Relaxed structures from a DFT study of interstitial Ge near the interface of HfO2/SiO2 on Si0.75Ge0.25(001) strained to Si

They can include metastable forms and reference structures, such as a clean host or a free molecule. Learned potentials proposed many of the starting structures, and made any amorphous part.

A periodic cell (Ge23H4Hf33O130Si100, charge +2), relaxed in r2SCAN:
290
Lattice="10.8885 0 0 0 10.8885 0 1.0626 -0.3853 38.1647" pbc="T T T"
O 2.829 2.753 0.053
O 8.284 8.163 0.099
Si 9.44 9.312 0.185
Si 1.563 1.744 0.33
Si 4.02 3.823 0.301
Si 1.925 7.119 0.343
Si 4.048 9.449 0.311
Si 7.205 6.997 0.401
Si 7.496 1.82 0.479
Si 9.132 3.595 0.476
Si 0.176 8.178 1.515
Ge 2.799 0.086 1.575
Si 8.498 0.074 1.64
Si 5.678 2.766 1.639
Si 3.058 5.558 1.636
Ge 5.567 8.198 1.625
Ge 8.294 5.403 1.735
Ge 0.05 2.772 1.764
Si 4.284 1.376 2.963
Ge 1.552 4.204 3.002
Si 9.791 6.793 2.974
Si 1.513 9.52 2.982
Ge 7.022 9.618 2.969
Si 6.916 4.103 3.142
Si 4.341 6.82 3.121
Si 9.767 1.296 3.176
Si 5.612 0.037 4.381
Ge 2.928 2.745 4.376
Si 8.347 2.713 4.429
Si 0.2 5.522 4.439
Si 2.904 8.2 4.382
Ge 8.393 8.166 4.361
Si 0.252 -0.043 4.476
Si 5.646 5.475 4.522
Si 1.577 1.371 5.811
Si 6.969 1.375 5.756
Si 4.251 4.119 5.797
Si 9.729 4.101 5.778
Si 7.03 6.838 5.83
Si 1.557 6.861 5.767
Si 9.731 9.529 5.782
Si 4.277 9.555 5.775
Ge 8.347 0.012 7.146
Si 2.957 0.049 7.173
Si 0.2 2.739 7.165
Ge 5.606 2.725 7.151
Ge 2.896 5.49 7.175
Si 8.403 5.48 7.174
Si 5.647 8.202 7.174
Ge 11.057 8.158 7.181
Si 9.729 1.376 8.531
Ge 6.996 4.125 8.544
Ge 1.564 9.572 8.548
Si 4.286 1.378 8.59
Si 1.534 4.109 8.554
Si 4.309 6.827 8.553
Si 9.713 6.804 8.603
Si 7 9.542 8.567
Si 5.682 0.034 9.939
Si 11.028 0.007 9.92
Si 2.94 2.797 9.908
Ge 8.351 2.704 9.96
Si 5.626 5.473 9.953
Si 11.088 5.453 9.955
Ge 2.955 8.181 9.968
Si 8.352 8.189 9.95
Si 1.545 1.4 11.136
Si 9.694 4.121 11.289
Si 1.551 6.811 11.332
Si 6.976 6.836 11.293
Si 4.366 9.567 11.294
Si 6.991 1.346 11.402
Si 4.3 4.118 11.362
Si 9.685 9.548 11.358
Ge 2.948 0.11 12.522
Ge 11.047 2.661 12.558
Si 2.967 5.537 12.709
Ge 8.325 5.479 12.708
Si 11.086 8.184 12.689
Si 8.324 -0.022 12.806
Si 5.651 2.735 12.769
Ge 5.674 8.195 12.763
Ge 1.551 4.079 13.889
Si 1.635 9.596 13.88
Si 4.278 1.334 14.084
Si 9.759 1.318 14.069
Si 9.735 6.853 14.085
Si 6.974 4.104 14.165
Si 4.223 6.914 14.191
Ge 7.023 9.529 14.36
Si 2.628 2.507 15.242
Si 10.911 5.215 15.248
Si 0.534 0.174 15.312
Si 8.701 2.967 15.331
Si 3.244 8.769 15.364
Si 5.043 10.423 15.416
Si 5.826 5.757 15.46
Si 8.245 7.834 15.641
O 1.555 1.378 15.737
O 9.808 4.101 15.795
O 7.051 6.753 15.877
H 0.797 5.825 16.347
O 3.056 3.314 16.576
O 8.161 2.188 16.656
O 11.176 10.236 16.706
H 5.288 -0.03 16.82
O 2.455 8.635 16.822
O 5.103 5.407 16.873
O 8.888 8.072 17.13
Si 1.261 9.352 17.688
O 6.457 3.537 18.037
Si 2.582 3.378 18.126
O 10.02 5.899 18.148
Si 7.844 2.708 18.161
O 1.054 3.967 18.222
Si 5.303 4.644 18.28
Si 9.775 7.485 18.371
O 11.206 8.239 18.383
O 9.213 3.46 18.644
O 2.678 1.892 18.726
O 3.814 4.218 18.795
Si 10.49 4.48 18.804
O 1.956 10.257 18.829
O 7.442 1.485 19.11
O 5.947 5.567 19.444
Si 2.06 0.751 19.673
O 8.992 7.721 19.796
O 0.559 1.272 20.034
O 6.664 10.057 20.128
Si 7.527 0.532 20.4
O 10.72 4.727 20.373
O 9.123 0.244 20.586
O 2.925 0.562 21.019
Si 6.382 5.175 20.958
Si 10.385 1.021 21.2
O 7.827 4.52 21.23
Si 9.189 7.978 21.389
Hf 5.994 8.785 21.456
O 5.28 4.139 21.583
O 6.375 6.645 21.666
O 10.359 8.944 21.741
O 7.07 1.202 21.79
O 3.249 5.742 21.817
O 10.025 2.404 22.049
Hf 9.71 4.451 21.98
O 4.147 8.216 22.056
O 9.319 6.568 22.242
O 7.846 8.557 22.212
O 2.843 3.128 22.313
Si 3.885 4.347 22.339
O 1.545 7.683 22.303
O 11.047 0.27 22.48
Si 3.007 7.166 22.525
O 5.39 10.261 22.722
Hf 3.139 1.019 22.927
O 11.287 4.803 23.295
Hf 0.691 9.221 23.272
O 2.582 9.944 23.441
Hf 7.571 6.618 23.484
Hf 6.573 0.835 23.674
O 4.894 1.939 23.729
O 1.588 1.801 23.887
O 3.838 4.576 24.001
O 6.462 4.987 23.977
Hf 10.431 1.528 24.095
O 8.854 4.847 24.104
O 8.403 1.967 24.156
O 3.336 7.183 24.204
O 5.872 7.592 24.202
Hf 1.841 3.815 24.315
Hf 4.435 9.172 24.268
O 11.457 7.816 24.812
Hf 10.427 6.019 24.874
O 8.724 7.436 24.936
O 10.634 10.593 24.883
O 6.216 10.129 25.035
Hf 5.03 5.904 25.134
O 3.71 0.322 25.215
Hf 7.502 3.589 25.16
O 10.991 3.06 25.404
O 1.372 5.464 25.618
O 6.572 1.653 25.694
Hf 4.533 2.188 25.855
O 2.707 3.002 26.052
O 5.585 3.995 26.095
Hf 2.147 7.303 26.154
O 3.708 8.755 26.177
O 6.693 6.258 26.479
O 3.752 6.005 26.668
O 8.606 9.752 26.668
O 9.783 5.978 26.756
Hf 6.827 -0.258 26.887
Hf 8.296 7.567 26.921
Hf 10.523 10.409 26.928
O 1.451 0.765 27.013
O 1.274 9.106 27.021
Hf 3.02 10.462 27.041
O 7.99 3.737 27.06
O 9.922 1.44 27.183
Hf 0.931 2.706 27.285
O 4.677 0.893 27.509
O 6.497 8.802 27.699
Hf 6.5 4.9 28.034
O 1.922 6.879 28.224
O 9.97 7.922 28.175
O 7.258 1.113 28.338
O 10.384 3.893 28.357
Hf 8.869 2.478 28.514
O 2.227 3.775 28.48
O 4.888 3.661 28.622
Hf 3.369 5.458 28.636
O 8.019 6.145 28.703
Hf 9.952 5.84 28.884
O 5.214 6.377 29.003
O 2.764 9.69 29.012
O 10.611 10.316 29.029
Hf 0.825 8.496 29.118
Hf 5.587 1.865 29.328
O 0.914 1.845 29.523
Hf 5.779 8.309 29.517
O 7.283 3.442 29.552
O 5.397 10.45 29.802
O 3.728 1.482 30.066
Hf 2.352 2.943 30.341
O 11.054 6.925 30.282
O 9.258 1.855 30.429
O 2.896 5.106 30.544
O 7.393 8.192 30.515
Hf 3.596 10.338 30.648
Hf 10.884 0.47 30.733
O 9.527 4.637 30.897
O 4.41 8.436 31.037
O 0.922 9.344 31.042
O 5.845 2.481 31.392
Hf 7.924 3.21 31.519
O 1.947 0.831 31.766
O 1.053 3.667 31.809
Si 10.569 4.477 32.105
Si 7.716 8.407 32.077
O 3.494 3.365 32.234
O 7.094 4.906 32.235
Hf 11.16 7.844 32.264
O 2.395 7.189 32.42
O 9.172 7.855 32.387
O 9.873 0.082 32.452
O 7.445 9.949 32.459
Hf 2.491 5.159 32.58
Si 4.824 2.579 32.652
O 7.794 1.705 32.805
O 11.228 5.786 32.781
O 6.513 7.578 32.903
O 3.236 9.816 32.852
Hf 4.075 7.936 33.046
Si 8.393 0.24 33.071
Si 2.751 0.446 33.14
O 4.256 1.116 33.092
O 4.744 5.924 33.119
O 9.761 3.558 33.217
Si 6.39 5.93 33.216
O 5.426 3.299 34.007
O 11.265 8.652 34.1
O 1.924 0.727 34.47
O 2.437 5.191 34.584
O 8.218 0.052 34.703
O 7.196 5.825 34.663
Si 9.971 3.398 34.86
O 3.458 7.612 34.977
O 11.488 2.838 35.22
O 8.763 2.503 35.43
O 9.661 4.884 35.424
O 9.304 7.443 35.411
O 3.45 2.523 35.505
Si 5.063 2.743 35.49
Si 2.448 6.471 35.545
Si 10.798 8.126 35.531
Si 1.921 1.906 35.578
Si 8.533 6.04 35.585
Si 7.794 1.226 35.715
O 6.173 1.585 35.751
O 11.871 6.982 35.997
O 5.362 3.835 36.769
Ge 5.241 5.917 36.843
O 10.812 9.225 36.762
O 3.023 5.897 37.027
O 1.834 1.229 37.05
O 7.863 5.969 37.092
O 8.122 0.75 37.218
H 5.746 9.59 37.238
H 10.713 3.644 37.332
O 3.978 7.954 38.003

A periodic cell (Ge23H4Hf33O130Si100, charge +2), relaxed in r2SCAN:
290
Lattice="10.8885 0 0 0 10.8885 0 1.0626 -0.3853 38.1647" pbc="T T T"
O 2.88 2.703 0.188
Si 4.146 3.732 0.206
O 8.42 8.088 0.178
Si 9.548 9.263 0.198
Si 2.121 7.133 0.295
Si 7.258 6.986 0.408
Si 4.247 9.408 0.376
Si 1.768 1.545 0.481
Si 7.627 1.724 0.519
Si 9.227 3.47 0.521
Si 0.347 8.157 1.517
Si 5.769 2.683 1.618
Si 3.17 5.473 1.567
Si 8.604 -0.008 1.706
Ge 8.398 5.347 1.692
Ge 5.709 8.155 1.736
Ge 3.01 10.865 1.743
Ge 0.182 2.678 1.773
Si 9.902 6.76 2.93
Si 4.433 1.352 3.04
Ge 1.662 4.184 2.958
Ge 7.124 9.584 3.048
Si 7.013 4.045 3.111
Si 4.401 6.745 3.111
Si 1.603 9.472 3.052
Si 9.857 1.262 3.21
Ge 3.019 2.728 4.396
Si 8.429 2.684 4.45
Si 0.288 5.464 4.425
Si 2.995 8.132 4.417
Ge 8.516 8.106 4.389
Si 5.727 0.005 4.471
Si 5.738 5.42 4.51
Si 0.345 10.82 4.523
Si 1.673 1.35 5.832
Si 7.079 1.348 5.806
Si 4.349 4.083 5.81
Si 9.818 4.068 5.785
Si 1.637 6.798 5.777
Si 7.118 6.786 5.828
Si 4.362 9.502 5.803
Si 9.83 9.485 5.808
Si 3.044 0.01 7.197
Ge 8.445 -0.035 7.189
Si 0.285 2.708 7.188
Ge 5.692 2.691 7.191
Ge 2.984 5.442 7.203
Si 8.487 5.437 7.191
Ge 0.264 8.107 7.209
Si 5.741 8.152 7.194
Si 4.362 1.342 8.613
Si 9.814 1.347 8.554
Si 1.614 4.073 8.578
Ge 7.074 4.1 8.566
Si 4.389 6.793 8.569
Si 9.788 6.769 8.619
Ge 1.641 9.541 8.564
Si 7.078 9.502 8.588
Si 3.014 2.76 9.939
Si 5.757 0 9.964
Si 11.106 -0.029 9.953
Ge 8.425 2.668 9.992
Si 5.7 5.44 9.988
Si 11.161 5.42 9.978
Ge 3.03 8.149 9.992
Si 8.427 8.152 9.976
Si 1.617 1.366 11.164
Si 9.761 4.094 11.307
Si 1.618 6.784 11.348
Si 7.046 6.808 11.317
Si 4.434 9.539 11.31
Si 7.056 1.316 11.426
Si 4.369 4.084 11.388
Si 9.752 9.516 11.381
Ge 3.017 0.079 12.563
Ge 11.11 2.628 12.588
Ge 8.389 5.447 12.742
Si 3.029 5.509 12.731
Si 11.15 8.149 12.716
Si 8.386 -0.055 12.831
Si 5.716 2.704 12.802
Ge 5.736 8.169 12.788
Ge 1.603 4.061 13.904
Si 1.692 9.565 13.903
Si 4.339 1.313 14.123
Si 9.81 1.293 14.089
Si 9.794 6.825 14.112
Si 7.028 4.082 14.193
Si 4.272 6.9 14.204
Ge 7.073 9.506 14.378
Si 0.582 0.145 15.333
Si 2.669 2.489 15.269
Si 10.97 5.19 15.285
Si 8.752 2.941 15.364
Si 3.291 8.749 15.406
Si 5.867 5.742 15.481
Si 5.102 10.402 15.456
O 1.604 1.348 15.747
Si 8.29 7.812 15.659
O 9.87 4.067 15.811
O 7.104 6.723 15.894
H 0.861 5.796 16.38
O 3.06 3.315 16.596
O 8.197 2.166 16.679
O 11.214 10.203 16.716
H 5.365 -0.063 16.859
O 5.099 5.42 16.872
O 2.497 8.619 16.857
O 8.929 8.082 17.134
Si 1.292 9.333 17.72
O 6.476 3.566 17.985
O 10.029 5.895 18.135
Si 7.846 2.717 18.173
Si 2.585 3.376 18.151
O 1.06 3.969 18.249
Si 5.31 4.649 18.279
Si 9.795 7.48 18.387
O 11.236 8.217 18.401
O 2.679 1.886 18.732
O 9.215 3.464 18.656
O 3.826 4.214 18.8
Si 10.492 4.486 18.827
O 1.97 10.257 18.849
O 7.392 1.517 19.12
O 5.947 5.573 19.436
Si 2.052 0.758 19.694
O 8.99 7.723 19.788
O 11.432 1.281 20.016
O 6.63 10.079 20.121
Si 7.498 0.549 20.403
O 10.7 4.762 20.387
O 9.101 0.277 20.554
O 2.906 0.58 21.039
Si 6.345 5.201 20.968
Si 10.36 1.048 21.184
O 7.787 4.543 21.236
Si 9.159 8.005 21.385
Hf 5.947 8.824 21.466
O 5.233 4.173 21.582
O 6.332 6.68 21.652
O 10.321 8.984 21.721
O 7.053 1.214 21.794
O 3.205 5.772 21.815
O 9.989 2.433 22.023
Hf 9.669 4.48 21.992
O 4.096 8.248 22.028
O 9.284 6.599 22.238
O 7.812 8.586 22.193
O 2.797 3.156 22.308
Si 3.836 4.376 22.343
O 1.498 7.714 22.292
O 11.023 0.308 22.464
Si 2.961 7.201 22.516
O 5.342 10.304 22.718
Hf 3.099 1.057 22.953
O 11.24 4.838 23.295
Hf 11.535 9.257 23.263
O 2.535 9.972 23.442
Hf 7.525 6.66 23.476
Hf 6.528 0.878 23.68
O 4.859 1.994 23.718
O 1.539 1.84 23.892
O 3.785 4.608 24.003
O 6.41 5.034 23.969
Hf 10.381 1.568 24.081
O 8.354 2.021 24.143
O 8.803 4.889 24.088
O 3.291 7.22 24.195
O 5.823 7.642 24.174
Hf 1.785 3.854 24.329
Hf 4.389 9.217 24.268
O 11.41 7.854 24.8
O 10.556 10.625 24.846
Hf 10.37 6.067 24.87
O 8.67 7.491 24.916
O 6.161 10.18 25.032
Hf 4.976 5.951 25.128
O 3.664 0.38 25.184
Hf 7.45 3.638 25.157
O 10.93 3.095 25.395
O 1.313 5.508 25.622
O 6.526 1.704 25.692
Hf 4.48 2.246 25.851
O 2.653 3.047 26.063
O 5.531 4.045 26.082
Hf 2.102 7.344 26.15
O 3.657 8.806 26.167
O 6.618 6.319 26.46
O 3.704 6.037 26.673
O 9.691 6.017 26.727
O 8.533 9.802 26.653
Hf 6.765 -0.197 26.89
O 1.371 0.805 26.944
Hf 8.225 7.626 26.906
Hf 10.457 10.452 26.894
O 1.22 9.146 26.987
Hf 2.945 10.516 27.019
O 7.921 3.806 27.059
O 9.837 1.478 27.182
Hf 0.867 2.75 27.296
O 4.606 0.952 27.495
O 6.412 8.867 27.69
Hf 6.428 4.965 28.027
O 9.914 7.97 28.129
O 1.896 6.939 28.223
O 7.181 1.168 28.345
O 10.318 3.945 28.313
Hf 8.797 2.544 28.51
O 2.148 3.85 28.491
O 4.809 3.731 28.602
Hf 3.321 5.507 28.654
O 7.931 6.242 28.674
Hf 9.864 5.89 28.861
O 5.156 6.437 29.017
O 2.685 9.795 28.981
O 10.555 10.347 28.97
Hf 11.661 8.535 29.086
Hf 5.5 1.925 29.323
O 0.86 1.89 29.43
O 7.185 3.486 29.546
Hf 5.708 8.393 29.515
O 5.315 10.525 29.81
O 3.629 1.554 30.05
O 10.975 6.973 30.245
Hf 2.244 2.986 30.342
O 9.22 1.943 30.413
O 7.334 8.385 30.503
Hf 10.814 0.505 30.646
O 2.848 5.108 30.584
Hf 3.506 10.411 30.645
O 9.39 4.776 30.739
O 4.272 8.491 30.977
O 0.871 9.372 30.987
O 5.742 2.505 31.398
Hf 7.793 3.226 31.536
O 11.764 3.74 31.726
O 1.775 0.903 31.769
Si 10.405 4.602 31.968
Si 7.592 8.406 32.095
O 9.748 -0.108 32.205
Hf 11.022 7.915 32.233
O 3.371 3.365 32.34
O 6.903 4.881 32.312
O 2.245 7.193 32.392
O 9.023 7.77 32.377
Hf 2.362 5.179 32.573
O 7.775 1.63 32.743
Si 4.716 2.537 32.669
O 11.1 5.838 32.745
O 6.294 7.561 32.745
O 7.335 9.886 32.691
O 3.022 9.809 32.791
O 4.131 1.032 32.898
Si 8.404 0.182 33.029
O 9.39 3.763 32.99
Hf 3.93 7.969 32.987
Si 2.599 0.45 33.116
O 4.526 5.923 33.105
Si 6.175 5.955 33.223
O 5.406 3.087 34.053
O 11.079 8.746 34.053
O 1.91 0.731 34.528
O 8.707 0.079 34.639
Si 9.642 3.688 34.632
O 11.187 3.328 34.716
O 2.345 5.168 34.696
O 6.886 6.07 34.697
O 3.289 7.701 34.892
O 9.294 5.114 35.257
O 8.691 2.64 35.367
O 9.088 7.648 35.448
Si 5.423 2.405 35.538
Si 10.641 8.2 35.49
O 6.538 1.258 35.635
Si 8.23 6.276 35.586
Si 2.355 6.585 35.573
Si 8.143 1.156 35.678
O 4.063 1.575 35.686
Si 2.462 1.551 35.832
O 11.695 6.997 35.837
Ge 1.483 3.818 36.016
O 5.592 3.487 36.765
O 10.806 9.234 36.777
O 2.876 6.07 37.027
O 7.732 6.129 37.136
O 2.176 0.703 37.212
O 8.537 0.724 37.177
H 10.697 3.389 37.277
H 5.976 9.667 37.382
O 4.191 7.956 38.028

A periodic cell (Ge23H4Hf33O130Si100, charge +1, net moment 1 μB), relaxed in r2SCAN:
290
Lattice="10.8885 0 0 0 10.8885 0 1.0626 -0.3853 38.1647" pbc="T T T"
O 2.86 2.705 0.03
O 8.306 8.134 0.081
Si 9.457 9.285 0.196
Si 1.583 1.721 0.332
Si 4.019 3.814 0.313
Si 1.947 7.085 0.342
Si 4.044 9.424 0.317
Si 7.215 6.977 0.391
Si 7.507 1.796 0.491
Si 9.145 3.562 0.487
Si 0.189 8.143 1.522
Si 8.5 0.045 1.647
Ge 2.807 0.065 1.588
Si 5.684 2.754 1.633
Si 3.041 5.502 1.644
Ge 5.576 8.165 1.612
Ge 8.297 5.38 1.727
Ge 0.069 2.75 1.768
Si 4.28 1.377 2.968
Ge 1.535 4.206 3.026
Si 9.78 6.779 2.981
Si 1.507 9.504 2.988
Ge 7.002 9.602 2.97
Si 6.913 4.091 3.143
Si 4.331 6.794 3.107
Si 9.765 1.284 3.175
Si 5.602 0.029 4.382
Ge 2.918 2.736 4.38
Si 8.341 2.702 4.429
Si 2.903 8.18 4.375
Ge 8.38 8.155 4.359
Si 0.175 5.5 4.454
Si 5.638 5.463 4.52
Si 0.244 10.832 4.48
Si 1.575 1.356 5.814
Si 6.967 1.359 5.757
Si 4.248 4.101 5.799
Si 9.715 4.085 5.794
Si 1.553 6.843 5.764
Si 7.024 6.822 5.833
Si 4.271 9.537 5.774
Si 9.725 9.511 5.784
Ge 8.344 -0.003 7.144
Si 2.954 0.031 7.173
Ge 5.603 2.709 7.151
Si 11.085 2.723 7.167
Ge 2.893 5.475 7.172
Si 8.392 5.464 7.181
Ge 11.057 8.14 7.177
Si 5.642 8.187 7.173
Si 9.724 1.362 8.534
Si 4.283 1.361 8.59
Si 1.531 4.095 8.555
Ge 6.985 4.111 8.551
Si 4.303 6.814 8.554
Si 9.711 6.79 8.604
Si 6.996 9.528 8.567
Ge 1.557 9.559 8.55
Si 5.679 0.02 9.938
Si 11.024 -0.006 9.917
Si 2.938 2.783 9.905
Si 8.349 8.175 9.947
Ge 8.347 2.692 9.957
Si 11.083 5.438 9.954
Si 5.619 5.46 9.951
Ge 2.949 8.168 9.964
Si 1.542 1.387 11.137
Si 9.691 4.105 11.291
Si 1.549 6.796 11.332
Si 6.974 6.821 11.293
Si 4.362 9.554 11.294
Si 6.989 1.333 11.402
Si 4.297 4.104 11.363
Si 9.683 9.535 11.358
Ge 2.947 0.098 12.513
Ge 11.046 2.649 12.55
Si 2.964 5.523 12.707
Ge 8.323 5.466 12.699
Si 11.084 8.171 12.686
Si 8.324 -0.034 12.804
Si 5.649 2.721 12.767
Ge 5.671 8.181 12.754
Ge 1.552 4.061 13.889
Si 1.635 9.585 13.879
Si 4.277 1.319 14.081
Si 9.759 1.308 14.069
Si 9.733 6.839 14.083
Si 6.974 4.091 14.164
Si 4.225 6.899 14.189
Ge 7.022 9.513 14.356
Si 2.631 2.491 15.234
Si 10.909 5.202 15.237
Si 0.535 0.164 15.305
Si 8.702 2.958 15.323
Si 3.246 8.755 15.357
Si 5.041 10.405 15.408
Si 5.828 5.745 15.451
Si 8.242 7.822 15.631
O 1.558 1.365 15.746
O 9.807 4.091 15.802
O 7.052 6.738 15.887
H 0.793 5.813 16.34
O 3.064 3.296 16.574
O 8.165 2.181 16.657
O 11.176 10.229 16.708
H 5.28 -0.049 16.814
O 2.459 8.627 16.823
O 5.105 5.394 16.87
O 8.889 8.061 17.126
Si 1.263 9.344 17.68
Si 2.59 3.366 18.119
O 6.466 3.534 18.051
Si 7.852 2.701 18.157
O 1.063 3.955 18.226
O 10.024 5.89 18.154
Si 5.306 4.637 18.275
Si 9.778 7.479 18.361
O 11.208 8.232 18.383
O 2.684 1.884 18.733
O 9.221 3.448 18.652
O 3.82 4.205 18.796
Si 10.498 4.47 18.8
O 1.954 10.246 18.832
O 7.449 1.479 19.111
O 5.944 5.565 19.444
Si 2.063 0.74 19.67
O 8.996 7.715 19.793
O 0.563 1.265 20.037
O 6.668 10.052 20.131
Si 7.532 0.528 20.399
O 10.728 4.718 20.372
O 9.127 0.237 20.592
O 2.925 0.553 21.021
Si 6.385 5.17 20.953
Si 10.39 1.015 21.202
O 7.831 4.517 21.23
Si 9.195 7.971 21.384
Hf 6 8.778 21.454
O 5.286 4.133 21.584
O 6.379 6.639 21.665
O 10.363 8.936 21.743
O 7.074 1.197 21.791
O 3.254 5.736 21.816
Hf 9.716 4.445 21.974
O 10.03 2.397 22.052
O 4.152 8.211 22.053
O 9.325 6.562 22.24
O 7.852 8.55 22.21
O 2.849 3.122 22.313
Si 3.891 4.342 22.338
O 1.55 7.676 22.303
O 11.05 0.264 22.483
Si 3.013 7.161 22.524
O 5.396 10.254 22.721
Hf 3.144 1.013 22.926
O 11.292 4.796 23.294
Hf 0.695 9.216 23.272
O 2.587 9.937 23.441
Hf 7.578 6.611 23.481
Hf 6.578 0.828 23.674
O 4.9 1.934 23.727
O 1.593 1.794 23.886
O 3.843 4.572 23.999
O 6.468 4.981 23.973
Hf 10.436 1.521 24.098
O 8.859 4.842 24.104
O 8.409 1.96 24.156
O 3.343 7.179 24.201
O 5.879 7.587 24.199
Hf 1.846 3.809 24.315
Hf 4.441 9.167 24.267
O 11.463 7.81 24.812
Hf 10.432 6.013 24.874
O 8.73 7.432 24.934
O 10.64 10.585 24.883
O 6.221 10.124 25.035
Hf 5.037 5.898 25.133
O 3.717 0.316 25.212
Hf 7.507 3.584 25.158
O 10.999 3.054 25.405
O 1.379 5.459 25.616
O 6.579 1.648 25.692
Hf 4.54 2.181 25.856
O 2.715 2.995 26.05
O 5.59 3.989 26.09
Hf 2.154 7.297 26.155
O 3.714 8.75 26.176
O 6.701 6.252 26.475
O 3.759 6.001 26.664
O 8.609 9.749 26.667
O 9.791 5.975 26.755
Hf 6.827 -0.264 26.891
Hf 8.302 7.564 26.921
Hf 10.527 10.402 26.931
O 1.458 0.758 27.008
O 1.281 9.101 27.019
Hf 3.025 10.456 27.042
O 7.998 3.734 27.055
O 9.929 1.434 27.18
Hf 0.941 2.699 27.29
O 4.688 0.882 27.504
O 6.503 8.795 27.697
Hf 6.509 4.895 28.033
O 1.934 6.876 28.222
O 9.977 7.922 28.17
O 7.267 1.111 28.334
O 10.392 3.892 28.353
Hf 8.878 2.474 28.513
O 2.239 3.77 28.475
O 4.9 3.655 28.614
Hf 3.379 5.453 28.637
O 8.026 6.145 28.699
Hf 9.96 5.837 28.887
O 5.225 6.371 28.999
O 2.77 9.691 29.011
O 10.619 10.314 29.026
Hf 0.833 8.493 29.121
Hf 5.598 1.862 29.333
O 0.923 1.844 29.513
O 7.294 3.44 29.546
Hf 5.789 8.303 29.522
O 5.412 10.452 29.797
O 3.735 1.481 30.055
Hf 2.36 2.942 30.343
O 11.063 6.923 30.275
O 9.269 1.855 30.422
O 2.906 5.095 30.537
O 7.406 8.193 30.513
Hf 3.611 10.337 30.648
Hf 10.896 0.469 30.733
O 9.538 4.638 30.893
O 4.419 8.437 31.027
O 0.925 9.344 31.039
O 5.853 2.478 31.388
Hf 7.932 3.215 31.52
O 1.952 0.837 31.758
O 1.06 3.666 31.806
Si 10.578 4.478 32.105
Si 7.728 8.407 32.078
O 3.505 3.364 32.228
O 7.08 4.908 32.197
Hf 11.175 7.847 32.276
O 9.884 0.086 32.447
O 2.407 7.185 32.398
O 9.187 7.857 32.379
O 7.46 9.95 32.456
Hf 2.504 5.159 32.587
Si 4.834 2.579 32.655
O 7.804 1.704 32.794
O 11.237 5.789 32.775
O 3.24 9.817 32.828
O 6.523 7.58 32.899
Si 8.405 0.243 33.071
Si 2.758 0.445 33.134
O 4.265 1.109 33.072
O 4.755 5.928 33.11
Hf 4.078 7.932 33.057
O 9.765 3.561 33.214
Si 6.405 5.928 33.208
O 5.434 3.296 34.007
O 11.277 8.664 34.099
O 1.936 0.717 34.465
O 2.448 5.199 34.575
O 7.268 5.806 34.61
O 8.235 0.058 34.699
Si 9.989 3.395 34.863
O 3.427 7.638 34.95
O 11.503 2.824 35.207
O 8.771 2.507 35.422
O 9.705 4.885 35.421
O 9.324 7.447 35.392
O 3.46 2.516 35.489
Si 5.075 2.747 35.502
Si 10.816 8.13 35.535
Si 1.936 1.894 35.581
Si 8.569 6.037 35.57
Si 2.465 6.471 35.556
Si 7.804 1.228 35.718
O 6.184 1.578 35.732
O 11.877 6.976 35.983
O 5.374 3.819 36.778
Ge 5.325 5.924 36.829
O 10.829 9.219 36.77
O 1.848 1.214 37.047
O 3.023 5.892 37.022
O 7.883 5.963 37.065
O 8.133 0.748 37.215
H 5.733 9.573 37.241
H 10.706 3.608 37.332
O 3.938 7.969 38.013
